{"formula": "Li₃B₂Cl₉", "sg": "P1̄", "xc": "r2SCAN+rVV10", "formation energy per atom [eV atom⁻¹]": -1.6}
{"formula": "Mn2Ge3O8", "sg": "C2/m", "xc": "r2SCAN+U+rVV10", "mass density [g cm⁻³]": 5.47, "E_compound − E_competing phases [meV atom⁻¹]": 11}